r2SCAN+rVV10 run on MgH₆C₂O₆S₂ in P3̄, No. 147 finished: cell volume per atom = 12.1 Å^3/atom